Computed values

Formula; Symmetry; Functional; Theoretical minimum direct energy gap [eV]
NaLiBa2F6; #14; r2SCAN meta-GGA; 7.68